Task: estimate the DFT (r2SCAN) result for Cl-for-Si substitution at the (101) twin boundary of MnP-structure NiSi (boundary loaded with 0.99 solute atoms per nm²) (remark: not checked against measurements; a lower structure may exist).
Answer: lowest segregation energy relative to the same kind of site in bulk NiSi (negative if bound) -0.63 eV